We ran PBEsol on HSE06 geometries on a vanadium interstitial in diamond cubic Si in Fd-3m, cubic (charge +2, spin 3/2, about Td symmetry, nucleus: Si with 4 Si at 2.35 to 2.36 Å, 5.96 Å from the atom with the most spin, mean of 12 alike) (remark: the isotropic part lacks core polarization) and found that its isotropic ²⁹Si hyperfine coupling a is -1.61 MHz and its axial ²⁹Si hyperfine coupling b (A∥ = a + 2b) is -0.30 MHz.
We ran DD-PBE0 on HSE06 geometries on the Si<sub>C</sub>–V<sub>C</sub> complex in 4H-SiC (4H polytype, charge +1, spin 1/2, on the quasi-cubic site of C and the quasi-cubic site of C, about C1 symmetry, nucleus: Si with 3 C at 1.85 to 1.89 Å, 3.2 Å from the atom with the most spin) (remark: the isotropic part lacks core polarization) and found that its isotropic ²⁹Si hyperfine coupling a is -81.9 MHz and its axial ²⁹Si hyperfine coupling b (A∥ = a + 2b) is -17.7 MHz.
When a Si<sub>i</sub> center in β-Si<sub>3</sub>N<sub>4</sub> (charge -1, spin 1/2, about Cs symmetry, nucleus: Si with 4 N at 1.72 to 1.80 Å, 2.84 Å from the atom with the most spin, mean of 2 alike) is calculated with DD-PBE0 on HSE06 geometries (remark: the isotropic part lacks core polarization), the isotropic ²⁹Si hyperfine coupling a is -6.61 MHz and the axial ²⁹Si hyperfine coupling b (A∥ = a + 2b) is -0.42 MHz.
We ran DD-PBE0 on HSE06 geometries on a Mg<sub>Si</sub> center in low quartz (SiO<sub>2</sub>) (charge -1, spin 1/2, about C1 symmetry, nucleus: Si with 4 O at 1.60 to 1.62 Å, 3.5 Å from the atom with the most spin) (remark: HSE06, which gave the structure, may spread the hole too far; the isotropic part lacks core polarization) and found that its isotropic ²⁹Si hyperfine coupling a is 1.82 MHz and its axial ²⁹Si hyperfine coupling b (A∥ = a + 2b) is -0.39 MHz.